AMSET (on r²SCAN's bands) predicts that HgZn4Se5 in C2 has an electron mobility μ_n in the solar cell of 370.3 cm2/V·s and a μ_h in the photovoltaic cell of 22.4 cm2/V·s.

the filling of voids (the only filling that fitted) predicts that V3O4 in I4/mmm has a number of Li atoms inserted per formula unit of 1.

r²SCAN predicts that YMn2Cm2O4NCl2 in P-4m2 has a max. AM spin splitting of 0.44 eV, an average altermagnetic spin splitting of 0.038 eV and an energy of the lowest non-altermagnetic order relative to the lowest altermagnetic order of 0.5 meV per magnetic atom.

r²SCAN predicts that Sr3CaH6F2 in Pm has a magnetization M of 0.00 μB per atom.

PBEsol+DMFT at 600 K, paramagnetic predicts that Z phase (CrTaN) has a mass enhancement m*/m from DFT+DMFT of 1.18, a DMFT-calculated electronic heat capacity coefficient per f.u. of 2.6 mJ/(mol K²), a DMFT local moment μ_loc (instantaneous) of 1.87 Bohr magnetons, a long-lived local magnetic moment (DMFT) of 0.09 Bohr magnetons and a gap in the paramagnetic DMFT spectral function of 0.0 eV.

r²SCAN predicts that AgInO(AsO4) in P-1 has an atomic volume of 13.3 A^3/atom.

r²SCAN+U predicts that CuFeRh2O5 in Cmc2_1 has a ρ_calc of 6.65 g/cm^3 and a decomposition energy (negative if stable) of 54 meV/atom.

r²SCAN gives NiIn4C2 in Pm an atomic volume of 20.0 A^3/atom.

r²SCAN+rVV10 predicts that AgGa4SnSb3 in P-43m has a magnetization M of 0.00 μB per atom.

r²SCAN gives TaNb4Fe4As4(100) surface in I4/m a surface energy σ of 1.56 J/m2.

r²SCAN predicts that LaHfCoSi in Pmm2 has an atomic volume of 21.3 A^3/atom.

r²SCAN+U gives MgNi2O4 in Imma a ρ_calc of 4.91 g/cm^3 and a decomposition energy (negative if stable) of 3 meV/atom.

r²SCAN gives ZnGa2SiO6 in P4_2/nmc an atomic volume of 10.2 A^3/atom.

HSE06 gives Sc2ZrO4F2 in Pbca a computed smallest valence-to-conduction band separation at the same k-point of 5.22 eV.

r²SCAN gives Si3B4 in P2/m a formation enthalpy of 0.06 eV atom⁻¹.

r²SCAN gives YMo2N5 in Cmcm a magnetization M of 0.00 μB per atom.

r²SCAN predicts that the (001) surface of MnCoAl in P4mm has a surface energy σ of 1.68 J/m2.

r²SCAN predicts that SiN2 in I-4m2 has a magnetization M of 0.00 μB per atom.

GGA-PBEsol gives Hf3Co2Pd13Sn2 in C2/m an atomic volume of 15.2 A^3/atom.

r²SCAN gives La3Au5Si2 in P2_1/m a ρ_calc of 10.43 g/cm^3, a decomposition energy (negative if stable) of 47 meV/atom, a cohesive energy E_c of 4.65 eV atom⁻¹ and a DOS at E_F of 0.58 per eV per atom.

r²SCAN gives Zn3AlCrN4 in Pmn21 an atomic volume of 11.7 A^3/atom.

HSE06 gives Be3(BO3)(CO3)(OH) in P2_1 a HSE06 Young's modulus of 114 GPa, a shear modulus (HSE06) of 46 GPa, a bulk modulus calculated with the HSE06 hybrid functional of 75 GPa and a ratio of Young's modulus to density of 59.3 GPa cm³/g.

r²SCAN+rVV10 gives WP2Se7 in R-3m a formation enthalpy of 0.07 eV atom⁻¹.

r²SCAN+U predicts that V12Si5O24 in C2 has a highest magnetic moment on any atom of 2.13 Bohr magnetons, a μ_0M_s of 0.00 T and an energetic preference for ferromagnetism over the lowest-lying alternative ordering of -237 meV per magnetic atom.

r²SCAN gives Mo3Mn in P4/mmm a bulk elastic modulus of 204 GPa.

r²SCAN+U predicts that MgZn2FeSn2O8 in P222_1 has a shear modulus μ of 67 GPa and an E-modulus of 176 GPa.

r²SCAN predicts that hexagonal TbH3 (remark: 4f levels left out) has a computed E_gap of 0.00 eV.

r²SCAN+U+rVV10 predicts that CuHgO2 in C2/m has an atomic volume of 13.1 A^3/atom.

r²SCANh gives Sr3Nb2O8 in C2/m (spin polarisation off) a computed E_gap of 5.75 eV.

r²SCAN gives NiPd3 in Pm-3m a formation enthalpy of 0.03 eV atom⁻¹.

r²SCAN predicts that ZnInHfN3 in R3m has a ρ_calc of 9.01 g/cm^3, a decomposition energy (negative if stable) of 82 meV/atom and a cohesive energy E_c of 4.83 eV atom⁻¹.

r²SCAN predicts that Mn3B2 in Cmmm has a magnetization M of 0.00 μB per atom.